First-principles data

Within r2SCAN+rVV10, La6CP2Se3 (space group C2/m) is found to have a permittivity at 633 nm (ε1) of 6.0 and a permittivity at 633 nm (ε2) of 2.3. Within DFT-r2SCAN, Li2ZnSnF6 (space group R3) is found to have a r2SCAN gap without the coupling of 3.71 eV. Within DFT-r2SCAN, Mn3Fe2Si3 (space group P6_3/mcm) is found to have a bulk modulus of 161 GPa. Within DFT-r2SCAN, Sr2YPtO6 (space group P2_1/c) is found to have a resistivity times mean free path along worst axis of 47.8 ×10⁻¹⁶ Ω m² and a spin polarisation of current of -100 %. Within r2SCAN+rVV10, PaHI2 (space group R3m) is found to have a volume of 27 Å³ per atom. CHN5O3 (space group Cc) was studied in r2SCAN+rVV10, where its electron effective mass equals 14.00 electron masses. Within DFT-r2SCAN, YAu3Al3 (space group P2_1/m) is found to have an electrons per atom (filled shells, Y 4d) of 2.3, a band centre from the Fermi level (filled shells, Y 4d) of -2.65 eV, an electrons per atom (filled shells, Au 5d) of 9.6, a band centre from the Fermi level (filled shells, Au 5d) of -5.47 eV, an electrons per atom (filled shells, Al 3p) of 2.3 and a band centre from the Fermi level (filled shells, Al 3p) of -3.72 eV. ErPdGe (space group Imm2) was studied in DFT-r2SCAN, where its mean Bader basin volume (Er) equals 15.5 Å³, its mean Bader basin volume (Pd) equals 21.3 Å³ and its mean Bader basin volume (Ge) equals 19.9 Å³. Rb3InSi5O12(OH)2 (space group Cc) was studied in DFT-r2SCAN, where its electron density of states mass equals 0.48 m_e, its effective density of conduction states at 300 K equals 8.3e+18 per cm³, its distance to the next conduction band equals 0.85 eV, its hole mass equals 20 m_e, its hole density of states mass equals 13 m_e and its effective density of valence states at 300 K equals 1.1e+21 per cm³. Sr3Al2Ge2 (space group C2/m) was studied in DFT-r2SCAN, where its mean Bader basin volume (Sr) equals 21.7 Å³, its mean Bader basin volume (Al) equals 27.4 Å³ and its mean Bader basin volume (Ge) equals 40.8 Å³. Cs4RbF5 (space group I4/m) was studied in DFT-r2SCAN, where its computed band gap equals 6.1 eV. Hf2ZnGe (space group P2_1/m) was studied in DFT-r2SCAN, where its mean Bader charge (Hf) equals 1.40 e, its mean Bader charge (Zn) equals -1.18 e and its mean Bader charge (Ge) equals -1.62 e.